First-principles data

- V₃O₃(PO₄) (R3m): r²SCAN+U bulk-to-shear modulus ratio 3.52, longitudinal wave speed cL 7.52 km s⁻¹, shear wave velocity 3.41 km s⁻¹, mean sound speed 3.85 km s⁻¹, ΘD 505 K, amorphous limit of the lattice thermal conductivity 1.5 W m-1 K-1
- Mg₈Ag₆Al (R-3): r²SCAN enthalpy of formation -0.11 eV atom⁻¹